Computed values

| Crystal | Symmetry | Method | Compression modulus [GPa] |
|---|---|---|---|
| cubic AlLaMgY | P-43m, #215 | DFT-PBEsol | 48 |
| orthorhombic AlNS2Zn2 | Cmc21, #36 | DFT-PBEsol | 107 |
| Ru4Co | Immm | PET-OMat-S (machine-learned potential) | 261 |
| monoclinic In4Y | P21/m, #11 | PET-OMat-S (machine-learned potential) | 46 |
| cubic AlRhRuTi | F-43m, #216 | PET-OMat-S (machine-learned potential) | 202 |
| hexagonal AuHgSc | P-62m, #189 | DFT-r2SCAN | 101 |
| rhombohedral ordered Cd0.4Zn0.6S0.8Te0.2 | R3m, #160 | PET-OMAD-S (machine-learned potential) | 60 |
| HgZn4S3Se2 | Imm2 | DFT-HSE06 | 66 |